Crystal, Method, Remark, Electronic contribution to the reaction energy [eV], "Thermodynamic driving force as ΔG of reaction at 200 °C, each gas at 1 bar [eV]", "Thermodynamic driving force as ΔG of reaction at 300 °C, each gas at 1 bar [eV]", "Thermodynamic driving force as ΔG of reaction at 400 °C, each gas at 1 bar [eV]"
reaction MoCp(CO)2(NO)(g) + 17/18 O3(g) → Mo(s) + 5/6 CpH(g) + 2 CO2(g) + 5/6 CO(g) + NO(g), rev-vdW-DF2, "this method missed its lab check, putting depositions too far uphill", -4.41, -6.28, -6.65, -7.02
formation of solid rhodium from RhF6(g) and 3/4 Si2H6(g) with release of 3/2 SiF4(g) and 9/4 H2(g), RPBE//rev-vdW-DF2, "this method missed its lab check, putting depositions too far uphill", -14.39, -15.42, -15.63, -15.83